Calculated properties

Crystal; System; Functional; Result
initially bare Ru(10-10), then modified (added O: 6.5 per nm²); recoil ejection of O from the surface, kick along the outward normal to the O atom, which has 3 O-Ru bonds to the surface and is outermost, 0.92 nm² cell at 0 K, one trajectory after a recoil of 6.101 eV; r²SCAN molecular dynamics; "attractive force drawing O back to the surface after 6.56 fs 4.54 eV/Å; attractive force drawing O back to the surface after 14.88 fs 2.85 eV/Å; attractive force drawing O back to the surface after 25.95 fs 1.70 eV/Å; attractive force drawing O back to the surface after 39.97 fs 0.97 eV/Å; attractive force drawing O back to the surface after 62.83 fs 0.38 eV/Å"
Si0.5Ge0.5(100)-(2×1) with one H on each dimer atom, then O added at 3.3 per nm²; recoil ejection of O from the surface, outward normal impulse on the oxygen atom, bound to the surface via 2 silicon neighbors and recessed 1.36 Å from the highest atom, recoil energy 12.35 eV, one trajectory in a 1.22 nm² cell at 0 K; r²SCAN molecular dynamics; "attractive force drawing O back to the surface after 4.53 fs 5.26 eV/Å; attractive force drawing O back to the surface after 9.65 fs 5.96 eV/Å; attractive force drawing O back to the surface after 14.75 fs 4.34 eV/Å; attractive force drawing O back to the surface after 22.11 fs 2.48 eV/Å; attractive force drawing O back to the surface after 30.63 fs 2.50 eV/Å; attractive force drawing O back to the surface after 42.92 fs 1.43 eV/Å"
bare bixbyite In2O3(111); recoil ejection of O from the surface, kick 25° from the outward normal at a random open azimuth to the O atom, which has 3 O-In bonds to the surface and is outermost, 1.78 nm² cell at 0 K, one trajectory after a recoil of 7.03 eV; r²SCAN molecular dynamics; "attractive force drawing O back to the surface after 7.05 fs 3.64 eV/Å; attractive force drawing O back to the surface after 14.23 fs 4.25 eV/Å; attractive force drawing O back to the surface after 25.15 fs 1.80 eV/Å; attractive force drawing O back to the surface after 38.99 fs 0.97 eV/Å; attractive force drawing O back to the surface after 58.45 fs 0.29 eV/Å"